[r²SCAN] Ru2Al3 (I4/mmm, No. 139): lattice constant a = 3.078 Å, lattice constant c = 14.27 Å
[SevenNet-0 (machine-learned potential)] Ta3Sn (Pm-3n): formation energy = -0.09 eV/atom
[r²SCAN] Hf4C3 (10-11) surface (R-3m, No. 166), 11.3-Å-thick slab: surface energy = 3.42 J/m2
[rVV10] HfZrTa2Se8 (Cm, No. 8), tungsten-for-tantalum substitution (W_{Ta}) (site 2 of 2), site fraction 1/4: density of states within about 0.4 eV of the Fermi level = 0.401 states/eV per atom
[r2SCAN+D3(BJ)-ATM] Zr2V2Cu3AgGa8 (Fmm2, No. 42) (remark: doubtful: it includes the strain energy of another functional's geometry): formation energy = -0.19 eV/atom
[EAM (force field)] Ti2Ta2Co4Al5Ni3 (Cm): shear modulus (Hill average) = 38.83 GPa, Young's modulus (Hill average) = 105.8 GPa, highest zone-centre vibration of the computed cell = 349.1 cm⁻¹, Poisson's ratio (Hill average) = 0.362, longitudinal speed of sound in a polycrystal = 4.964 km/s, transverse speed of sound in a polycrystal = 2.308 km/s
[PET-MAD-S 1.6 (machine-learned potential)] SrAg3Ga2 (C2/m, No. 12): formation energy = -0.26 eV/atom
[WC] L12 FePt3 (Pm-3m, No. 221) (remark: not the ground state): density of states within about 0.4 eV of the Fermi level = 1.089 states/eV per atom, spin polarisation near the Fermi level = -40.13 %, largest spin moment on one atom = 3.214 μB; vs observed: ordered moment 3.3 μB (Cu3Au type, for Fe, atomically ordered, neutron diffraction)
[BEEF-vdW] Mg3Zn4O7 (C2, No. 5), neutral vacant magnesium site (Va_{Mg}) (site 2 of 2), calculated in a cell of 28 atoms: net spin moment of the cell = 2 μB, largest spin moment on one atom = 0.325 μB
[PET-OMAD-S (machine-learned potential)] Cu3Au-type TaIr3, bismuth-for-tantalum substitution (Bi_{Ta}), site fraction 1/8: substitution energy = 4.02 eV
[HISS] YSc2Pd4Zn (11-20) surface (R-3m, No. 166), 11.4-Å-thick slab: work function = 3.58 eV
[PET-MAD-S 1.6 (machine-learned potential)] Ta8Mo (I4/mmm, No. 139): lowest optical phonon at the zone centre (negative if imaginary) = 63.39 cm⁻¹
[MACE-MPA-0 (machine-learned potential)] CrRh (Cmmm, No. 65): lowest optical phonon at the zone centre (negative if imaginary) = 121.2 cm⁻¹
[rev-vdW-DF2] Hf2TiTe6 (P-31m, No. 162): volume = 28.7 Å³/atom
[LDA] Au4AgCu2Sn5 (P3m1, No. 156), gallium-for-gold substitution (Ga_{Au}) (site 2 of 4), site fraction 1/12 (remark: doubtful: it includes the strain energy of another functional's geometry): substitution energy = 0.28 eV
[PET-OMAD-S (machine-learned potential)] half-Heusler NaCdAs: shear modulus (Hill average) = 23.89 GPa, Young's modulus (Hill average) = 60.26 GPa, elastic constant C11 = 75.99 GPa, elastic constant C12 = 25.01 GPa, elastic constant C44 = 22.89 GPa, Poisson's ratio (Hill average) = 0.261
[PBEsol] HfTiMoCu (110) surface (P4mm, No. 99), 9.1-Å-thick slab: surface energy = 2.17 J/m2
[HSE06] HfMnIrRh (110) surface (F-43m, No. 216), 8.9-Å-thick slab: net magnetic moment = 1.15 μB/atom
[TPSS] Ca2Pd5PtAl4 (Cmmm) (remark: doubtful: it includes the strain energy of another functional's geometry): formation energy = -0.84 eV/atom
[rev-vdW-DF2] Ta2WGe6 (001) surface (C222, No. 21), 6.7-Å-thick slab: work function = 4.39 eV
[HSE06+D3(BJ)] V2Te (P4/nmm, No. 129), iodine-for-tellurium substitution (I_{Te}), site fraction 1/8: substitution energy = 0.69 eV
[r2SCAN+SOC] Ti4WC4N (R-3m), neutral W vacancy, 40-atom cell: density of states within about 0.4 eV of the Fermi level = 0.253 states/eV per atom
[PBEsol] Au3Ag2CuIn2 (Cm, No. 8): formation energy = 0.04 eV/atom
[r²SCAN] Nb3VCu8 (C2/m, No. 12): volume = 13.3 Å³/atom
[AM05] A15 Nb3Ge: density of states within about 0.4 eV of the Fermi level = 1.116 states/eV per atom
[r²SCAN] TaSi2C3 (100) surface (I-4m2, No. 119), 9.5-Å-thick slab: theoretical band gap = 0.00 eV
[LDA] Sc2In3GaN6 (P3m1, No. 156), mercury-for-indium substitution (Hg_{In}) (site 1 of 3), site fraction 1/9 (remark: doubtful): net spin moment of the cell = 0.376 μB, largest spin moment on one atom = 0.036 μB
[r²SCAN] Cs4IrO4 (010) surface (C2/m, No. 12), 13.3-Å-thick slab: ionization energy = 2.85 eV
[r²SCAN] PdCuTe4 (P2/m, No. 10): density of states within about 0.4 eV of the Fermi level = 0.508 states/eV per atom
[r2SCAN+D3(BJ)] V2NbMoS8 (Imm2, No. 44), hafnium-for-vanadium substitution (Hf_{V}), site fraction 1/4 (remark: doubtful: it includes the strain energy of another functional's geometry): substitution energy = -1.09 eV
[HSEsol] ZrGe (Pnma), (001) surface, 5.4 Å film (remark: doubtful: it includes the strain energy of another functional's geometry): surface energy = 1.59 J/m2
[r²SCAN] Sn3S5Se, two-dimensional crystal: lattice constant a = 6.404 Å, height between the outermost atoms = 3.069 Å